Calculated properties

With DFT-PBEsol, we obtain for Zr$_2$Ni$_2$Sn in Cmmm, orthorhombic (+0.75% biaxial strain in the (010) plane) a lowest optical phonon at the zone centre (negative if imaginary) of 89.59 cm⁻¹.